Calculated properties

Compound & Symmetry & Case & Functional & Remark & Result \\
\hline
HfGe2 & Cmcm & +1.5% biaxial strain in the (001) plane & DFT (PBEsol) & without LO-TO splitting & top optical phonon 237 cm-1 \\
Pd6FeCoAg4 & I4/mmm & - & HSE12 & not the ground state & computed band gap 0.00 eV \\